First-principles data

According to DFT-r2SCAN, HfFeCo2 (R-3m) has a total magnetic moment per atom of 1.16 Bohr magnetons per atom.
At the DFT-r2SCAN level, rhombohedral Ag6F12P (R-3) shows a total magnetic moment per atom of 0.05 Bohr magnetons per atom.